DFT results

DFT-LDA predicts that the (101) face of BCo2 in No. 140 (8.1 Å thick) has a work function φ of 4.8 eV.